{"formula": "monoclinic Pd3PtP", "sg": "C2/m", "xc": "DFT-PBEsol", "density of states within about 0.4 eV of the Fermi energy [states/eV per atom]": 0.476}
{"formula": "tetragonal Cu2AgI4", "sg": "P-42m", "xc": "GFN1-xTB (tight binding)", "density of states within about 0.4 eV of the Fermi energy [states/eV per atom]": 1.510}